DFT results

Calculations on partially Cl-exchanged GaN(10-10) (6.1 OH per nm² replaced by Cl), originally with one OH on each top Ga and one H on each top N (0.99 nm² surface cell) with r²SCAN+rVV10 (remark: from a provisional projection) yield a mean Cl-Ga ICOHP for added Cl bonded to 1 Ga of -7.09 eV and a mean BO(Cl–Ga) by ICOBI, added Cl bonded to 1 Ga of 0.89.